DFT results

tetragonal Pd1 Sb1 Ta3 W2 (No. 139) was studied in DFT (r2SCAN), where its shear modulus equals 39 GPa and its Young's modulus equals 109 GPa. Within DFT (r2SCAN), tetragonal Mo1 O6 Tl2 (No. 142) is found to have a calculated bandgap energy of 0.65 eV.